## hydroxylated α-cristobalite SiO2(101) (single silanols, 4.9 OH/nm²), band of the torsion of OH bonded to Hf (one mode per cell) at the reacting site after the step O-Hf(OMe)3* + H2O → O-Hf(OH)(OMe)2* + MeOH (earlier: Hf(OMe)4 monomer binds at O-H and loses OMe as MeOH), A_cell = 1.6 nm²
GGA-PBEsol results
remark: such values missed their lab check in r2SCAN+rVV10; the product may have lower forms; less sure, as it couples to atoms that were held
wave number (harmonic): 438 cm⁻¹